According to PBE, In2Sc2GaAlN6 [Cm] has an energy of mixing ΔE_mix (reference states: In2Ga3AlN6 and In2Sc3AlN6, both in space group Cm) of 8.621 meV/atom.